Compound	Symmetry	System	Theory	Calculated direct band gap [eV]	experimental value
BiNbBr8	C2/m	-	HSE06@PBE	1.443	-
Si2GeO6	C222	+1% isotropic strain within the (001) plane	HSE06@PBE	6.443	-
ordered Ga0.75In0.25P	Cm	-	PBE0@PBE	2.332	-
β-NaFeO2-type zinc germanium nitride	-	+2% isotropic strain within the (001) plane	HSE06@PBE	2.781	unstrained ZnGeN2 (Pna21): band gap 3.2 eV